Computed values

When Ag (space group Fm-3m, #225) (under uniaxial tension along [110], all other stress components relaxed) is calculated with r2SCAN meta-GGA, the smallest Christoffel matrix eigenvalue ρv² over all directions at 6.2% tensile strain is 3.5 GPa.
When TaN (space group P-6m2, #187) (WC prototype, tensile loading in the [0001] direction at fixed hydrostatic pressure P = 4 GPa, other stresses relaxed, stress and strain referenced to equilibrium at P) is calculated with r2SCAN meta-GGA, the smallest Christoffel matrix eigenvalue ρv² over all directions at 10% tensile strain is 134.8 GPa and the smallest Christoffel matrix eigenvalue ρv² over all directions at 15% tensile strain is 75.4 GPa.
We ran r2SCAN meta-GGA on TiSi2 (space group Fddd) (C54 structure, axes b < a < c, in biaxial tension in (100), equal strains in the plane, free along its normal) (remark: past the first instability in r2SCAN) and found that its stiffness of the softest long-wavelength acoustic mode at 10% biaxial strain is -194.8 GPa and its stiffness of the softest long-wavelength acoustic mode at 12% biaxial strain is -8.6 GPa.
When WSi2 (space group I4/mmm, #139) (C11b phase, tensile loading in the [100] direction with the other stresses relaxed, hydrostatic pressure fixed at 4 GPa, stress and strain measured from the hydrostatically loaded state) is calculated with r2SCAN meta-GGA (remark: past the first instability in r2SCAN), the smallest Christoffel matrix eigenvalue ρv² over all directions at 15% tensile strain is 25.4 GPa.
When SiC (space group P6_3mc, #186) (4H, uniaxial compressive stress along [10-10]) is calculated with r2SCAN meta-GGA, the stiffness of the softest long-wavelength acoustic mode at 16% compressive strain is 38.8 GPa.
We ran r2SCAN meta-GGA on Nb (space group Im-3m, #229) (under (123)[11-1] shear, all other stress components relaxed) (remark: the structure may change to another form before the highest stress) and found that its minimum eigenvalue of the acoustic tensor at 24.5% shear strain is 4.0 GPa.
When Cu (space group Fm-3m, #225) ([111] compression with full transverse and shear relaxation) is calculated with r2SCAN meta-GGA, the stiffness of the softest long-wavelength acoustic mode at 8% compressive strain is 14.9 GPa and the stiffness of the softest long-wavelength acoustic mode at 12% compressive strain is 1.4 GPa.
When ZnO (space group P6_3mc, #186) (B4 structure, tensile axis ∥ [10-10], uniaxial stress state) is calculated with r2SCAN meta-GGA, the smallest Christoffel matrix eigenvalue ρv² over all directions at 13.8% tensile strain is 14.4 GPa.
We ran r2SCAN meta-GGA on Ir (space group Fm-3m, #225) ([110] compression with full transverse and shear relaxation) (remark: past the first instability in r2SCAN) and found that its stiffness of the softest long-wavelength acoustic mode at 12% compressive strain is 88.1 GPa and its stiffness of the softest long-wavelength acoustic mode at 17.4% compressive strain is -184.3 GPa.
When NiAl (space group Pm-3m, #221) (under (110)[001] shear, all other stress components relaxed) is calculated with r2SCAN meta-GGA (remark: past the first instability in r2SCAN), the minimum eigenvalue of the acoustic tensor at 21% shear strain is -2.9 GPa.
When C (space group Fd-3m, #227) ([111] tensile test at a constant confining pressure of 4 GPa, other stresses relaxed, stress and strain measured from the hydrostatically compressed state) is calculated with r2SCAN meta-GGA, the smallest Christoffel matrix eigenvalue ρv² over all directions at 12.5% tensile strain is 81.1 GPa.
We ran r2SCAN meta-GGA on MgO (space group Fm-3m, #225) (under (111)[11-2] shear, all other stress components relaxed) and found that its minimum eigenvalue of the acoustic tensor at 14% shear strain is 52.3 GPa and its minimum eigenvalue of the acoustic tensor at 17.5% shear strain is 37.8 GPa.
When Ru (space group P63/mmc) (in hydrostatic tension) is calculated with r2SCAN meta-GGA, the stiffness of the softest long-wavelength acoustic mode at 6% mean linear strain is 109.0 GPa and the stiffness of the softest long-wavelength acoustic mode at 8% mean linear strain is 85.8 GPa.
We ran r2SCAN meta-GGA on AlN (space group P6_3mc, #186) (wurtzite phase, (10-10) biaxial tension, equal in-plane strains, zero stress normal to the plane) and found that its stiffness of the softest long-wavelength acoustic mode at 14% biaxial strain is 49.7 GPa.
We ran r2SCAN meta-GGA on RuAl (space group Pm-3m, #221) (under uniaxial tension along [211], all other stress components relaxed) (remark: run without spin, though a magnetic state lies lower at the highest stress; past the first instability in r2SCAN) and found that its smallest Christoffel matrix eigenvalue ρv² over all directions at 15% tensile strain is 27.6 GPa and its smallest Christoffel matrix eigenvalue ρv² over all directions at 17.5% tensile strain is 17.9 GPa.
We ran r2SCAN meta-GGA on Al (space group Fm-3m, #225) (tensile axis [100], superimposed isotropic tension held at 2 GPa, remaining stresses relaxed, with the hydrostatically expanded crystal as the stress and strain reference) (remark: past the first instability in r2SCAN) and found that its smallest Christoffel matrix eigenvalue ρv² over all directions at 20% tensile strain is 2.2 GPa, its smallest Christoffel matrix eigenvalue ρv² over all directions at 22.5% tensile strain is -0.7 GPa and its smallest Christoffel matrix eigenvalue ρv² over all directions at 25% tensile strain is -2.7 GPa.
When GaN (space group P63mc) (wurtzite structure, in shear on (10-10) along [0001], other stresses relaxed) is calculated with r2SCAN meta-GGA (remark: past the first instability in r2SCAN), the minimum eigenvalue of the acoustic tensor at 35% shear strain is -13.0 GPa.
When NiSi (space group Pnma, #62) (MnP-type phase, cell edges b < a < c, uniaxial strain ⊥ (100), laterally clamped) is calculated with r2SCAN meta-GGA, the smallest Christoffel matrix eigenvalue ρv² over all directions at 18% tensile strain is 10.3 GPa.
When Ta (space group Im-3m, #229) ((110) equi-biaxial tensile straining with free Poisson relaxation perpendicular to the plane) is calculated with r2SCAN meta-GGA, the stiffness of the softest long-wavelength acoustic mode at 4% biaxial strain is 26.3 GPa and the stiffness of the softest long-wavelength acoustic mode at 6% biaxial strain is 20.5 GPa.
When InP (space group F-43m) (in biaxial tension in (110), equal strains in the plane, free along its normal) is calculated with r2SCAN meta-GGA, the stiffness of the softest long-wavelength acoustic mode at 14% biaxial strain is 8.3 GPa.
We ran r2SCAN meta-GGA on TiN (space group Fm-3m) (in tension along [221], other stresses relaxed) and found that its smallest Christoffel matrix eigenvalue ρv² over all directions at 10% tensile strain is 105.3 GPa and its smallest Christoffel matrix eigenvalue ρv² over all directions at 12.5% tensile strain is 75.2 GPa.
When W (space group Im-3m, #229) (triaxial tension, σ1 = σ2 = σ3) is calculated with r2SCAN meta-GGA, the stiffness of the softest long-wavelength acoustic mode at 8% mean linear strain is 62.8 GPa and the stiffness of the softest long-wavelength acoustic mode at 10% mean linear strain is 46.8 GPa.
When Ge (space group Fd-3m) (in biaxial tension in (110), equal strains in the plane, free along its normal) is calculated with r2SCAN meta-GGA, the stiffness of the softest long-wavelength acoustic mode at 14% biaxial strain is 15.3 GPa.
We ran r2SCAN meta-GGA on TaAl3 (space group I4/mmm) (D022 structure, in shear on (010) along [100], other stresses relaxed) and found that its minimum eigenvalue of the acoustic tensor at 21% shear strain is 32.7 GPa.